Simulation summary

Compound & Space group & Functional & Remark & Alloy formation enthalpy from the R3m parent compounds SnGe$_3$ and SnSi$_3$ [meV atom⁻¹] \\
\hline
Sn$_2$Si$_5$Ge & Pm, #6 & LDA & doubtful: it includes the strain energy of another functional's geometry & 10.24 \\